Computed values

Within PBEsol, the vanadium tin antimonide V6SnSb [No. 200] is found to have an isotropic Poisson ratio (VRH) of 0.334, a longitudinal wave speed cL in a polycrystal of 5.956 km s⁻¹, a transverse elastic wave velocity in the polycrystal of 2.971 km s⁻¹ and an elastic Debye temperature θD of 406.2 K. zirconium disulphide [No. 227] was studied in PET-OMAD-S (machine-learned potential), where its isotropic Poisson ratio (VRH) equals 0.234, its longitudinal wave speed cL in a polycrystal equals 4.583 km s⁻¹, its transverse elastic wave velocity in the polycrystal equals 2.701 km s⁻¹ and its elastic Debye temperature θD equals 315.3 K.